First-principles data

At the LAK on r²SCAN geometries level, an O vacancy (charge +1; the missing O was bonded to 1 In and 2 Ga; nearest metals Ga at 1.8 Å, In at 2.0 Å, Ga at 2.2 Å, Zn at 3.0 Å and In at 3.2 Å) in non-crystalline In–Ga–Zn oxide with [In]:[Ga]:[Zn] = 2:3:1 (remark: not checked against measurements; a learned potential made the glass; this form is never the stable one in HSE06) shows a standard deviation of the whole ESR pattern from In, Ga and H hyperfine splittings of 89.5 mT, a standard deviation of the whole ESR pattern from In, Ga and H hyperfine splittings (without the nucleus that adds most) of 52.9 mT and a participation ratio of the spin (as a share of a cell of about 170 atoms) of 0.047. According to HSE06 on r²SCAN geometries, an O vacancy holding one H (charge 0; with one electron trapped on metals) in a-InGaZnO₄ obtained at a quenching rate of 270 K ps⁻¹ (remark: not checked against measurements; a learned potential made the glass; such forms are almost never the stable ones; some sites may ionize in a larger cell; some sites aren't minima in HSE06; some sites have a separate and much higher structure than the next lower charge's) has a standard deviation of the whole ESR pattern from In, Ga and H hyperfine splittings (mean over 21 sites) of 459.9 mT, a standard deviation of the whole ESR pattern from In, Ga and H hyperfine splittings (lowest of 21 sites) of 73.3 mT, a standard deviation of the whole ESR pattern from In, Ga and H hyperfine splittings (highest of 21 sites) of 767.2 mT and a scatter (1σ) of the standard deviation of the whole ESR pattern from In, Ga and H hyperfine splittings (over 21 sites) of 234.9 mT.